- CdB2 [P6/mmm]: r2SCAN+D4 calculated bandgap energy 0.0 eV